Task: estimate the r2SCAN-D4/SMD//B3LYP-D4 result for the breaking of the Si-N bond by OH⁻(aq) in SiN_x modeled as the cluster Si(NH₂)(OH)₂-NH₂ (3 additional explicit water molecules, 1 M etchant, associative mechanism) (remark: this method missed its lab check).
Answer: free energy of the adduct INT4 relative to the isolated reactants at 25 °C -2.0 kJ/mol and Gibbs free energy change at 25 °C on going from the separated reactants to transition state 4 (breaking of the Si-N bond) 0.3 kJ/mol

Task: estimate the HSE06 result for P on Si's site in Si2N2O (Cmc21) (net spin 1 μB at charge -2 and 0 μB at charge -3, in a metastable form at charge -2) (remark: it has rearranged away from the named sites; one charge is never the lowest (negative U); such values missed their lab check).
Answer: Franck–Condon shift d_FC in charge state -2, from the geometry of charge state -3 1.13 eV, S (q = -2, from the q = -3 geometry) 28, effective harmonic phonon energy of the q = -2 potential energy curve in the -2/-3 configuration coordinate diagram 34 meV, Franck–Condon shift d_FC in charge state -3, from the geometry of charge state -2 1.13 eV, S (q = -3, from the q = -2 geometry) 27 and effective harmonic phonon energy of the q = -3 potential energy curve in the -2/-3 configuration coordinate diagram 36 meV

Task: estimate the RPBE ΔSCF on r2SCAN+rVV10 geometries result for a C atom (bonded to H and 2 C, and to Ru of the surface; C-C 1.43 to 1.46 Å, C-surface Ru 2.22 Å) of intact adsorbed Ru(acac)3 on clean Ru(0001) (coverage = 0.63/nm2) (remark: not checked against measurements; partly dissociated, with a bond stretched by over 18%).
Answer: XPS chemical shift of C 1s vs. C bonded to 4 H in CH₄(g) (adsorbate-free surface work function added) -1.95 eV

Task: estimate the RPBE//r2SCAN+rVV10 result for the reaction Hf(dmpe)* + 4 Cl* → Hf vacancy + HfCl4(dmpe)(g) (dmpe = 1,2-bis(dimethylphosphino)ethane) at a top Hf atom (originally bonded to 4 O and 3 Cl) on chlorinated monoclinic HfO2(-111), with 9.2 Cl per nm² (1.31 nm² cell) (remark: not checked against measurements; includes the strain of a crowded layer; may include a rearrangement of the surface).
Answer: E_des of the etch product -0.67 eV

Q: What does harmonic transition-state theory on RPBE//rev-vdW-DF2 give for CH₃OH(ads) → CH₃(ads) + OH(ads) on EtCp-precovered Rh(211) (1.7 (EtCp) per nm²) (slab cell with a surface area of 1.78 nm²) (remark: a lower path, on which other bonds change too, may exist)?
A: The base-10 logarithm of the forward reaction rate constant in s⁻¹ at 200 °C is -4.6, the base-10 logarithm of the forward reaction rate constant in s⁻¹ at 300 °C is -1.6, the base-10 logarithm of the forward reaction rate constant in s⁻¹ at 400 °C is 0.6, the log10(k_rev/s⁻¹) at 300 °C, per site at unit coverages is -10.0 and the common logarithm of the reaction probability per surface collision from the gas phase at 300 °C, layer blocking not included is -17.7.

Task: estimate the HSE06 on r2SCAN+rVV10 geometries result for antipolar orthorhombic (Pbca) Hf0.5Zr0.5O2 with Ce on 12.5% of the cation sites (clamped to the polar phase's (111) plane at +2% biaxial strain, in its own lowest orientation, one quasi-random Hf14Zr14Ce4O64 cell) (remark: not checked against measurements).
Answer: shift of the highest occupied level from its position in the polar Pca2_1 film, using anion alignment -0.05 eV and anion-aligned conduction band edge, with the polar Pca21 film's conduction band edge as zero 0.02 eV

Q: What does r2SCAN give for a V_O defect in the vicinity of the polar-face 4H-SiC/nitrided SiO₂ interface (0.6 Å into the amorphous SiO2 from interface 2, the C face, (000-1), of 4H-SiC against nitrided SiO2, total charge +1, reaction: among the atoms of Si-H-C, a step that breaks C-H and forms C-Si and O-H) (remark: one path at one site in one model; a more direct path may be much lower; the products have a lower arrangement; only H's modes are counted; not checked against measurements)?
A: The ZPE correction to E_a,fwd with ordinary hydrogen (protium) is -0.106 eV, the zero-point correction to the forward migration or reaction barrier for ²H is -0.075 eV, the zero-point vibrational energy correction to the reverse activation barrier, ordinary hydrogen (¹H) is -0.134 eV, the ΔE_ZPE,rev (D) is -0.094 eV, the ZPE correction to the reaction energy (H) is 0.028 eV and the reaction-energy shift from zero-point motion for ²H is 0.020 eV.

Q: What does r2SCAN+rVV10//rev-vdW-DF2 give for formation of cyclo[C(CH₂C)CHCHCHCH]* and H* from cyclo[C(CH₂CH)CHCHCHCH]* on the Ir(100) facet (remark: the same calculation in rev-vdW-DF2 missed its lab check)?
A: The barrier height from the adsorbed reactant to the transition state is 0.63 eV.

Task: estimate the RPBE on r2SCAN geometries result for dissolved Zn in RhAl (Pm-3m) (rich limits set by the pure elements or spontaneous vacancies, ignoring other compounds) (remark: the same calculation in r2SCAN missed its lab check; this route is in doubt).
Answer: equilibrium activation energy for diffusion by the Rh vacancy mechanism, relative to its most stable site (Rh-rich limit) 8.10 eV and equilibrium activation energy Q for diffusion via Rh vacancies in the Al-rich limit, measured from its lowest-energy site 3.34 eV

Task: estimate the optB88-vdW//rev-vdW-DF2 result for the surface reaction CH₃NH₂(a) → CH₃(a) + NH₂(a) on (Sc,Si)-terminated ScSi(010) in the c < a < b axis convention (remark: the same calculation in rev-vdW-DF2 missed its lab check).
Answer: barrier height from the adsorbed reactant to the transition state 1.33 eV and transition-state energy referenced to the vapour-phase reactant 0.12 eV

Q: What does HSE06 give for the Zn vacancy in zinc-blende ZnSe (F-43m) (overall spin moment 1 μB when the defect charge is +1, 0 μB when it is 0) (remark: the same atoms are lower as another defect; such energies were too low in their lab check)?
A: The vertical emission energy for recombination of a conduction band electron with the defect in charge state +1 is 2.04 eV and the vertical photoionization energy for hole emission from charge state +1 is 0.38 eV.

Q: What does ωB97M-V/SMD//B3LYP-D4 give for the breaking of the Si-N bond by HF₂⁻(aq) in SiN_x modeled as the cluster SiF₃-N(SiH₃)₂ (with 1 more explicit water and 1 M etchant, adduct-forming associative path) (remark: this method missed its lab check; with so few waters the separated reactants lie too high, so the etchant seems too reactive)?
A: The ΔG of the reactant complex vs. separated reactants (25 °C) is 34.4 kJ/mol, the ΔG(INT1, adduct) at 25 °C relative to separated reactants is -26.5 kJ/mol, the Gibbs free energy of TS2 (Si–O bond formation and 2 H transfers) relative to the separated reactants at 25 °C is 19.4 kJ/mol, the ΔG(IM2) relative to isolated reactants (adduct, T = 25 °C) is -33.4 kJ/mol, the ΔG(separated reactants → Si-N cleavage TS3) at 25 °C is -31.4 kJ/mol and the Gibbs free energy change from the separated reactants to the product complex at 25 °C is -71.0 kJ/mol.